Computed values

LaCuIn$_4$ [Cmcm, No. 63] by r²SCAN → colour CIELAB (L*) 84, colour CIELAB (a*) 2, colour CIELAB (b*) 2, colour CIELAB (C*) 2
HfNi$_4$Ir [F$\bar{4}$3m, No. 216] by r²SCAN → colour CIELAB (L*) 81, colour CIELAB (a*) -2, colour CIELAB (b*) 2, colour CIELAB (C*) 3
Y$_4$RuIr$_3$ [I4/mmm, No. 139] by r²SCAN → colour CIELAB (L*) 75, colour CIELAB (a*) 7, colour CIELAB (b*) 18, colour CIELAB (C*) 19
YMnFeB$_2$ [I$\bar{4}$m2, No. 119] by r²SCAN → colour CIELAB (L*) 73, colour CIELAB (a*) 4, colour CIELAB (b*) 3, colour CIELAB (C*) 5
LiRuAs [P4/nmm, No. 129] by r²SCAN → colour CIELAB (L*) 76, colour CIELAB (a*) -5, colour CIELAB (b*) 1, colour CIELAB (C*) 5
WPt$_9$Zn$_2$ [P4/mmm, No. 123] by r²SCAN → colour CIELAB (L*) 85, colour CIELAB (a*) 2, colour CIELAB (b*) 2, colour CIELAB (C*) 3
Mg$_5$NiPt$_4$ [P4/mmm, No. 123] by r²SCAN → colour CIELAB (L*) 82, colour CIELAB (a*) 2, colour CIELAB (b*) 1, colour CIELAB (C*) 2
LaScSn$_6$ [P4/mmm, No. 123] by r²SCAN → colour CIELAB (L*) 88, colour CIELAB (a*) -1, colour CIELAB (b*) 3, colour CIELAB (C*) 3
ZrNi$_2$ [Fd$\bar{3}$m, No. 227] by r²SCAN → colour CIELAB (L*) 83, colour CIELAB (a*) 2, colour CIELAB (b*) 9, colour CIELAB (C*) 9
TaMo5 [Cmmm] by r²SCAN → colour CIELAB (L*) 81, colour CIELAB (a*) 1, colour CIELAB (b*) -1, colour CIELAB (C*) 2
Mg$_2$HfPd$_8$ [C2/m, No. 12] by r²SCAN → colour CIELAB (L*) 80, colour CIELAB (a*) 1, colour CIELAB (b*) 0.00, colour CIELAB (C*) 1
ordered Sr$_{0.5}$Ca$_{0.5}$SbAs [Pm, No. 6] by r2SCAN+rVV10 → colour CIELAB (L*) 78, colour CIELAB (a*) 0.00, colour CIELAB (b*) 8, colour CIELAB (C*) 8
Pd2ZrTe4 [Cmcm] by r²SCAN → colour CIELAB (L*) 80, colour CIELAB (a*) 0.00, colour CIELAB (b*) 7, colour CIELAB (C*) 7
Sc8PSe3S4 [R-3m] by r²SCAN → colour CIELAB (L*) 67, colour CIELAB (a*) 12, colour CIELAB (b*) 40, colour CIELAB (C*) 41
NdPt$_2$B [P6$_2$22, No. 180] by r²SCAN → colour CIELAB (L*) 73, colour CIELAB (a*) 7, colour CIELAB (b*) 1, colour CIELAB (C*) 7
YMgCu2 [Fm-3m] by r²SCAN → colour CIELAB (L*) 79, colour CIELAB (a*) 7, colour CIELAB (b*) 33, colour CIELAB (C*) 33
Y6Mg5Ga [Cmmm] by r²SCAN → colour CIELAB (L*) 78, colour CIELAB (a*) 1, colour CIELAB (b*) 1, colour CIELAB (C*) 2
Sr2YZn6 [P6/mmm] by r²SCAN → colour CIELAB (L*) 86, colour CIELAB (a*) -3, colour CIELAB (b*) 14, colour CIELAB (C*) 14
ZrCoGe$_3$ [Cmmm, No. 65] by r²SCAN → colour CIELAB (L*) 77, colour CIELAB (a*) 0.00, colour CIELAB (b*) 1, colour CIELAB (C*) 1
HfNi$_6$Ge$_4$ [P$\bar{6}$m2, No. 187] by r²SCAN → colour CIELAB (L*) 76, colour CIELAB (a*) 2, colour CIELAB (b*) 5, colour CIELAB (C*) 6
TiWCr$_2$ [Fm$\bar{3}$m, No. 225] by r²SCAN → colour CIELAB (L*) 80, colour CIELAB (a*) -2, colour CIELAB (b*) -2, colour CIELAB (C*) 3
Ba₂LaO₆Pd [Fm3̄m] by r²SCAN → colour CIELAB (L*) 50, colour CIELAB (a*) 1, colour CIELAB (b*) -12, colour CIELAB (C*) 12
NdNiAl$_4$ [Cmcm, No. 63] by r²SCAN → colour CIELAB (L*) 79, colour CIELAB (a*) 0.00, colour CIELAB (b*) 0.00, colour CIELAB (C*) 0.00
La$_2$Ni$_4$AgSi$_3$ [P$\bar{4}$m2, No. 115] by r²SCAN → colour CIELAB (L*) 77, colour CIELAB (a*) -2, colour CIELAB (b*) 8, colour CIELAB (C*) 8
Ba$_2$AuZn$_3$Sn$_4$ [P$\bar{4}$m2, No. 115] by r²SCAN → colour CIELAB (L*) 79, colour CIELAB (a*) -1, colour CIELAB (b*) -1, colour CIELAB (C*) 2
Sr$_6$IrCu [C2/m, No. 12] by r2SCAN+rVV10 → colour CIELAB (L*) 79, colour CIELAB (a*) 0.00, colour CIELAB (b*) 10, colour CIELAB (C*) 10
La$_6$Ge$_2$PTe$_3$ [C2/m, No. 12] by r2SCAN+rVV10 → colour CIELAB (L*) 62, colour CIELAB (a*) -3, colour CIELAB (b*) -5, colour CIELAB (C*) 5
SrAlF$_6$ [R$\bar{3}$m, No. 166] by r²SCAN → colour CIELAB (L*) 31, colour CIELAB (a*) 23, colour CIELAB (b*) 35, colour CIELAB (C*) 42
LaYAu$_3$ [Cmcm, No. 63] by r²SCAN → colour CIELAB (L*) 79, colour CIELAB (a*) 0.00, colour CIELAB (b*) 11, colour CIELAB (C*) 11
Hf$_2$TiNi$_9$ [P4/mmm, No. 123] by r²SCAN → colour CIELAB (L*) 84, colour CIELAB (a*) 1, colour CIELAB (b*) 2, colour CIELAB (C*) 3
Y$_4$ScIn$_2$ [R$\bar{3}$m, No. 166] by r²SCAN → colour CIELAB (L*) 75, colour CIELAB (a*) 1, colour CIELAB (b*) 8, colour CIELAB (C*) 8
CaScPd$_2$Ga$_2$ [P$\bar{3}$m1, No. 164] by r²SCAN → colour CIELAB (L*) 78, colour CIELAB (a*) 9, colour CIELAB (b*) 6, colour CIELAB (C*) 11